Computed values

crystal & space group & case & method & result \\
\hline
AlZn₃Sc₄ & R-3m & (11-20) slab, 11.7 Å film & GGA-PBEsol & WF 3.93 eV \\
W₃NbS₅Te₃ & P3m1 & neutral vacancy on the tellurium sublattice (site 3 of 3), 36-atom cell & SCAN & density of states N(E) averaged over approximately EF ± 0.4 eV 0.173 states/eV per atom \\
ScBi2InO6 & R3 & Sn substituting for Bi (site 2 of 2), 1 in 8 & GGA-PBEsol & total spin magnetic moment of the cell 1 μB; maximum atom-resolved spin moment 0.197 μB \\
YLa₂Mg & C2/m & neutral vacancy on the yttrium sublattice, 32-atom cell & LDA & density of states N(E) averaged over approximately EF ± 0.4 eV 1.258 states/eV per atom \\
Mo₃TaTi₂ & - & (110) film, about 9 Å thick, with Nb for the outermost Ti & HSE & calculated band gap Eg 0.00 eV \\
ordered GaP₀.₅As₀.₂₅Sb₀.₂₅ & Pm & tin dopant on an arsenic site, 1 in 4 & r²SCAN & calculated energy separation between the highest filled and lowest empty states 0.000 eV \\
Y₄N₂Te₃ & C2/m & (010) slab, 8.1 Å film & GGA-PBEsol & ionization potential 4.20 eV \\
Bi₂SO₆ & C2/c & (001) slab, 3.9 Å film & HSE & electron affinity (EA) 2.06 eV \\